ZnHgS2 (Pmc21, No. 26) / r2SCAN / average electron effective mass: 0.11 mₑ
Li2MgZrSe2S2 (P2/m, No. 10) / HSE06 / average electron effective mass: 0.37 mₑ